First-principles data

r²SCAN gives the fcc Cu Σ9 (114)[1$\bar{1}$0] symmetrical tilt grain boundary containing S (substituting for Cu, 3.69 solute atoms per nm²) (remark: a lower structure may exist) a minimum S-Cu distance of 2.40 angstrom, a min. S-S interatomic distance, d$_{min}$ of 2.53 angstrom, a q$_{Bader}$(S solute) of -0.59 e and a Δδ$_n$ (normal expansion, relative to clean GB) of 0.14 angstrom.